Calculated properties

Mg1 Te1 (P4/nmm) | derived from the relaxation of a second structure type (r2SCAN+rVV10) | abs(E<sub>g</sub> − E<sub>g</sub>(rock salt)) from DFT: 1.36 eV
Ag2 Tc1 Zn1 (Fm-3m) | r2SCAN meta-GGA | ρ: 9.68 g cm⁻³ | energy above the convex hull of competing phases: 521 meV atom⁻¹ | E<sub>coh</sub> per atom: 2.90 eV per atom | density of states at the Fermi level: 0.34 per eV per atom